Simulation summary

We ran r2SCAN+rVV10 on Sb8 Te9 (space group R$\bar{3}$m, No. 166) and found that its average Bader volume of Sb is 27.6 Å3 and its average Bader volume of Te is 36.9 Å3. We ran r²SCAN on TlAgHfSeS2 (space group P21/m) and found that its average Bader volume of Tl is 29.7 Å3, its average Bader volume of Ag is 18.3 Å3, its average Bader volume of Hf is 12.6 Å3, its average Bader volume of Se is 30.2 Å3 and its average Bader volume of S is 26.9 Å3. When Fr$_{2}$Hg$_{3}$Te$_{2}$ (francium mercury telluride) (space group C2/m, No. 12) is calculated with r2SCAN+rVV10, the average Bader volume of Fr is 42.5 Å3, the average Bader volume of Hg is 32.6 Å3 and the average Bader volume of Te is 48.6 Å3. We ran r2SCAN+U on NaAgCrCl$_{6}$ (sodium silver chromium chloride) (space group C2, No. 5) and found that its average Bader volume of Na is 9.9 Å3, its average Bader volume of Ag is 16.8 Å3, its average Bader volume of Cr is 9.2 Å3 and its average Bader volume of Cl is 29.9 Å3. We ran r2SCAN+rVV10 on NaPbSI (space group R3m) and found that its average Bader volume of Na is 9.7 Å3, its average Bader volume of Pb is 26.2 Å3, its average Bader volume of S is 34.4 Å3 and its average Bader volume of I is 46.7 Å3. We ran r²SCAN on Zr$_{2}$Ir$_{3}$PtSi$_{4}$ (zirconium iridium platinum silicide) (space group P$\bar{4}$m2, No. 115) and found that its average Bader volume of Zr is 14.1 Å3, its average Bader volume of Ir is 24.0 Å3, its average Bader volume of Pt is 20.3 Å3 and its average Bader volume of Si is 9.3 Å3. When Cu3 Dy1 O8 Pb2 Sr2 (space group P4/mmm, No. 123) is calculated with r2SCAN+U, the average Bader volume of Sr is 16.4 Å3, the average Bader volume of Pb is 22.2 Å3, the average Bader volume of Dy is 12.6 Å3, the average Bader volume of Cu is 11.4 Å3 and the average Bader volume of O is 13.1 Å3. We ran r²SCAN on KLi2PS4 (space group I-42m) and found that its average Bader volume of K is 19.6 Å3, its average Bader volume of Li is 4.1 Å3, its average Bader volume of P is 10.2 Å3 and its average Bader volume of S is 33.4 Å3.